Computed values

According to r2SCAN meta-GGA, AgCuIn (I4mm) (-0.5% uniaxial strain along [001]) has a lattice constant a of 3.284 Å, a lattice constant c of 9.365 Å, a density of 9.410 g/cm³, a mean distance to the nearest neighbour of 2.732 Å, a shortest distance from In to its first shell of neighbours of 2.774 Å and a longest distance from In to its first shell of neighbours of 3.284 Å.
According to DFT (PBE), Tm6Ni2Ga (Immm) has a lattice constant a of 9.140 Å, a lattice constant b of 9.396 Å and a lattice constant c of 9.807 Å.